compound, symmetry, case, method, remark, result
PtAg intermetallic, R-3m, -, r2SCAN+SOC, -, density of states within about 0.2 eV of the Fermi energy 0.574 states/eV per atom; avg. Fermi velocity vF 5.582 10⁵ m/s
ZrAuGa intermetallic, P-6m2, "(11-20)-oriented surface, 6.5 Å thick", HISS, -, density of states within about 0.2 eV of the Fermi energy 0.531 states/eV per atom
half-Heusler MgCuSb, -, "(110)-oriented surface, 6.5 Å thick", r2SCAN meta-GGA, -, density of states within about 0.2 eV of the Fermi energy 0.269 states/eV per atom
PdAu2Zn2 intermetallic, R-3m, "(10-11)-oriented surface, 10.8 Å thick", r2SCAN+SOC, -, density of states within about 0.2 eV of the Fermi energy 0.197 states/eV per atom
NaPdTl2F6 (sodium palladium thallium fluoride), I4/mmm, "(100)-oriented surface, 8.9 Å thick", r2SCAN meta-GGA, -, density of states within about 0.2 eV of the Fermi energy 0.518 states/eV per atom
IrAu2Zn5 intermetallic, I4/mmm, -, SOGGA, -, density of states within about 0.2 eV of the Fermi energy 0.269 states/eV per atom
W4Mo2C3 (tungsten molybdenum carbide), Cm, "(010)-oriented surface, 13.5 Å thick", DFT (PBEsol), -, density of states within about 0.2 eV of the Fermi energy 0.684 states/eV per atom
CsPtF6 (cesium platinum fluoride), R-3m, -, HSE06 hybrid DFT, "doubtful: the cells may be in different spin or electronic states, so their differences needn't come from the stated change", density of states within about 0.2 eV of the Fermi energy 0.998 states/eV per atom
AuBiAs (gold bismuth arsenide), P213, "(001)-oriented surface, 13.1 Å thick", r2SCAN meta-GGA, -, density of states within about 0.2 eV of the Fermi energy 0.361 states/eV per atom
Ti2Rh4Ni2B, I4/mmm, "(101) surface, 8.8 Å film", r2SCAN meta-GGA, -, density of states within about 0.2 eV of the Fermi energy 0.944 states/eV per atom
YbIr intermetallic, -, "thin (110)-oriented layer, thickness of about 12 Å, with substitution of the outermost Ir by Ag", DFT-LDA, -, density of states within about 0.2 eV of the Fermi energy 5.086 states/eV per atom
V4Ni2P3 (vanadium nickel phosphide), Amm2, -, HSE06 hybrid DFT, -, density of states within about 0.2 eV of the Fermi energy 0.447 states/eV per atom